Simulation summary

ωB97M-V//ωB97X-D3(BJ) gives gaseous Ge(SiH3) (name: (silyl)germanium) a Ge(4p) character of the attached electron's orbital at the anion's equilibrium geometry of 92 %, a H(1s) character of the attached electron's orbital at the anion's equilibrium geometry of 5 % and an RMS radius of the excess-electron orbital in the relaxed anion of 2.0 angstrom. ωB97M-V//ωB97X-D3(BJ) gives gaseous Ge2 (name: digermanium) a Ge(4p) character of the attached electron's orbital at the anion's equilibrium geometry of 99 % and an RMS radius of the excess-electron orbital in the relaxed anion of 2.1 angstrom. ωB97M-V//ωB97X-D3(BJ) gives gaseous GeMeBr (name: bromo(methyl)germanium) a Ge(4p) character of the attached electron's orbital at the anion's equilibrium geometry of 90 %, a Br(4p) character of the attached electron's orbital at the anion's equilibrium geometry of 6 % and an RMS radius of the excess-electron orbital in the relaxed anion of 2.0 angstrom. ωB97M-V//ωB97X-D3(BJ) predicts that gaseous GeMeF3 (name: trifluoro(methyl)germane) has a Ge(4p) character of the attached electron's orbital at the anion's equilibrium geometry of 32 %, a Ge(4s) character of the attached electron's orbital at the anion's equilibrium geometry of 28 %, a F(2p) character of the attached electron's orbital at the anion's equilibrium geometry of 24 %, a C(2p) character of the attached electron's orbital at the anion's equilibrium geometry of 6 %, an excess-electron orbital weight outside the occupied free-atom shells (relaxed anion) of 5 % and an RMS radius of the excess-electron orbital in the relaxed anion of 1.8 angstrom.